Calculated properties

With rigid-ion Morse (force field), we obtain for ilmenite-type ZnSnO3 (R-3) (+1.5% shear strain between [11-20] and [0001]) an E(ε) − E(0) of 0.318 meV per atom and a shearing stress (τ) of 0.608 GPa.

Calculations on Zr₄GeCdC₂ (P-6m2, No. 187) with PET-MAD-S 1.6 (machine-learned potential) yield an average volume per atom of 17.5 Å³ per atom.

With HSE06@PBE, we obtain for ordered WSe₀.₂₅Te₁.₇₅ (Pm, No. 6) (uniaxial strain ∥ [100]: +2.4%) a calculated band-gap energy of 1.06 eV.

With PET-OMat-S (machine-learned potential), we obtain for Rh₃CoTa₁₂ (Fm-3, No. 202) a vL (polycrystal) of 4.515 km s⁻¹, a polycrystalline transverse sound velocity of 2.312 km s⁻¹ and a θD from the mean sound velocity of 299.7 K.

Calculations on AlBiCl₆ (R-3, No. 148) with r²SCAN yield an energy at which optical absorption first reaches 10 per micrometre of 3.901 eV, a R(589 nm) of 14.37 %, an index of refraction at 589 nm of 2.221, a 589 nm extinction coefficient of 0.000 and an index of refraction at 193 nm of 1.278.

Calculations on ordered Cs₀.₅Na₀.₅Br (P4/nmm, No. 129) (+1.5% biaxial strain in (001), no Poisson relaxation) with HSE06 yield a calculated band-gap energy of 5.04 eV.

With PBEsol, we obtain for tau-manganese aluminum (P4/mmm, No. 123) a magnetic moment per atom of 1.14 Bohr magnetons per atom.

With PBEsol, we obtain for chromium nitride (I4/mmm, No. 139) (-1% equibiaxial strain in (110)) a magnetic moment per atom of 0.00 Bohr magnetons per atom.